r²SCAN run on Pd2HgIn (space group P4/mmm, #123) finished: volumetric mass density = 12.55 g/cc, formation energy ΔE_cp relative to the most competing phases = 31 meV per atom, cohesive energy = 3.17 eV per atom, DOS at the Fermi level = 0.34 per eV per atom
PBEsol, harmonic run on Ba2YInO5 (space group Ima2, #46) finished: lowest Γ-point optical phonon frequency (PBEsol, negative if imaginary) = 61 cm^-1, highest zone-centre vibrational frequency in PBEsol neglecting LO–TO splitting = 661 cm^-1, PBEsol frequency of the softest cell-doubling mode (negative values denote imaginary modes) = 36 cm^-1, largest imaginary phonon frequency from PBEsol (shown as negative, 0 if none) = 0 cm^-1, maximum lattice vibrational frequency at the PBEsol level = 661 cm^-1, PBEsol mean phonon frequency ⟨ω⟩ = 246 cm^-1
r²SCAN run on Ti2Mn4Au3 (space group P4/nmm, #129) finished: site magnetic moment (max.) = 3.99 μ_B, μ_0M = 0.00 T, magnitude of the spin polarisation of the Fermi-level density of states = 0.0 %, energy advantage of parallel spin alignment over the best alternative arrangement = -334 meV per magnetic atom
DD-r2SCANH with spin-orbit coupling run on Na2CuTaSe4 (space group P-42m, #111) finished: DD-r²SCANH direct–fundamental gap difference E_g,dir − E_g = 0.07 eV
r²SCAN run on CrNbO4 (space group I41md) finished: current spin polarization along the optimal direction = 0.0 %, maximum altermagnetic splitting ΔE_max = 0.00 eV, average altermagnetic spin splitting = 0.000 eV, altermagnetic (AM) stabilisation energy ΔE = min(E_non-AM) − min(E_AM) = -12.0 meV per magnetic atom
PBEsol+DMFT at 600 K with a fixed double counting, paramagnetic run on CrFeNi2 (space group I4/mmm, #139), double counting: fixed, kelvin: 600 finished: charge gap of the paramagnetic DMFT solution = 0.0 eV, DMFT persistent local moment = 1.9 μ_B, instantaneous local moment from dynamical mean-field theory = 2.79 μ_B
GGA-PBE run on CeTa2B6 (space group Immm, #71) finished: formation enthalpy = -0.59 eV per atom
r²SCAN run on NaErCl4 (space group P2/c, #13) finished: mean atomic volume = 26.9 Å³/atom
a learned potential, which relaxed it where DFT didn't run on Rb3CuSnO5 (space group P-1, #2) finished: V (MLIP-relaxed) = 19.09 Å³/atom, MLIP formation energy of the MLIP-relaxed structure = -1.514 eV per atom, ML-potential energy above competing phases at the potential's own optimised structure = 45 meV per atom
r²SCAN run on NaYSe2 (space group C2/m, #12) finished: formation enthalpy = -1.95 eV per atom
r²SCAN run on ZnMnGe2N4 (space group P21, #4) finished: mean atomic volume = 11.6 Å³/atom
HSE06 run on TlYBr4 (space group P2/c) finished: calculated minimum direct energy gap = 4.59 eV